DFT results

Task: estimate the r²SCANh result for AsCdSb (I212121).
Answer: calculated smallest direct band-gap energy E_g,dir 1.35 eV, calculated electronic band gap E_g with SOC included 0.63 eV, crystal density 6.05 g/cc and energy above the convex hull of competing phases 6 meV per atom

Task: estimate the r²SCAN+U result for CuGe2O7Pt (Cmmm).
Answer: calculated smallest direct band-gap energy E_g,dir 1.12 eV

Q: What does DFT (r2SCAN) give for Cs4Cu2Cd5S8 (Pban)?
A: The bulk modulus B_0 is 24 GPa.

Task: estimate the r²SCAN+U result for Cu2NbO11Ta3 (Cc) (temperature: 300).
Answer: orientation-averaged κ_ph at 300 K with all elements monoisotopic (Boltzmann transport, r2SCAN with a Hubbard U correction) 2.13 W m⁻¹ K⁻¹, four-phonon scattering fraction for heat-carrying modes at 300 K from the Boltzmann transport equation with r2SCAN+U 17.1 % and thermal-conductivity-weighted median phonon mean free path Λ_50 at 300 K (Boltzmann transport, r2SCAN with Hubbard U) 6.1 nm

Q: What does optB86b-vdW give for half-Heusler CoHfSb?
A: The net spin moment is 0.0 Bohr magnetons per atom.

Q: What does r²SCAN with the gap of HSE06, with independent particles give for SrBi4Ta2O11Te (Pmc21) (gap: HSE06, wavelength: 248, period: 100, width: 30, height: 240)?
A: The index of refraction of the film at 248 nm is 2.76 and the k (film, λ = 248 nm) is 1.59.

Task: estimate the r²SCAN+rVV10, with independent particles result for La2N3Ru (Immm).
Answer: k (film, λ = 248 nm) 1.25 and index of refraction of the film at 248 nm 2.62

Task: estimate the r²SCAN+rVV10 result for AlF4Li (P21/c).
Answer: net spin moment 0.0 Bohr magnetons per atom

Q: What does DFT (r2SCAN) give for Ag2Al4Ga3S12Tl (P21)?
A: The volume per atom is 23 Å³ per atom.

Q: What does r²SCAN+rVV10 give for Bi3Rh (Pnma)?
A: The enthalpy of formation is -0.1 eV per atom.

Task: estimate the DFT (r2SCAN) result for AlBS3 (Cmc21).
Answer: volume per atom 20 Å³ per atom

Q: What does DFT (r2SCAN) give for CsMoReTaTe3 (P21/m)?
A: The bulk modulus B_0 is 27 GPa.

Q: What does DFT (r2SCAN) give for O4OsRb (I41/a)?
A: The volume per atom is 19 Å³ per atom.

Q: What does r²SCAN, an upper bound give for O6Sb2W (Fmm2)?
A: The stabilisation energy of the polar phase relative to the non-polar reference is 136.6 meV per atom and the energy barrier for polarization reversal is 136.6 meV per atom.

Task: estimate the hybrid DFT (HSE06) result for Cl3Y (R-3c).
Answer: calculated smallest direct band-gap energy E_g,dir 6.15 eV

Task: estimate the DFT-PBEsol result for Lu2SnN (P63/mmc).
Answer: net spin moment 0.0 Bohr magnetons per atom

Q: What does hybrid DFT (HSE06) give for GaSbO4 (Cmmm)?
A: The calculated E_gap is 3.0 eV.

Task: estimate the r²SCAN+rVV10 result for F4Ge3O (P213).
Answer: crystal density 4.24 g/cc, energy above the convex hull of competing phases 104 meV per atom and cohesive energy 4.24 eV per atom

Q: What does DFT (r2SCAN) give for Cd2PCl (I-42d)?
A: The crystal density is 4.34 g/cc, the energy above the convex hull of competing phases is 41 meV per atom and the cohesive energy is 2.29 eV per atom.

Q: What does r²SCAN+D4 give for HfSi2Te2Ti (P4mm)?
A: The net spin moment is 0.0 Bohr magnetons per atom.

Q: What does DFT (r2SCAN) give for MgZnO2 (Pna21)?
A: The calculated E_gap is 2.7 eV.
Experiment gives Mg0.5Zn0.5O (alloy) a band gap of 4.5 eV (film, metastable solid solution).

Q: What does DFT (r2SCAN) give for Ga3In3Te14Tl2 (100) (I-4)?
A: The ionization potential (IP) is 5.5 eV.

Q: What does r²SCAN with spin-orbit coupling, by independent particles and with the shift to HSE06's gap, where absorption reaches 1 per μm give for Be7MgTe8 (C2) (gap: HSE06, wavelength: 635, thickness: 500) (remark: 1.25 eV above the gap)?
A: The photon energy at α = 1 × 10⁴ cm⁻¹ including spin-orbit coupling (SOC) is 3.70 eV.

Task: estimate the AMSET without the carriers' screening of phonons (r²SCAN's bands fitted to HSE06's, with spin-orbit coupling) result for AgCu2Sc3Se6 (C2/m).
Answer: AMSET n-type PF_best/PF_worst at 900 K and the optimal doping for the best axis 6.8, AMSET power factor at 900 K and optimal electron doping along the most favourable axis 23.3 μW/(cm K²), electrical conductivity at an electron concentration of 10¹⁹ cm⁻³ and 900 K (AMSET) 10 S/cm and electron mobility at n = 10¹⁹ cm⁻³ and 900 K (AMSET) 6 cm² V⁻¹ s⁻¹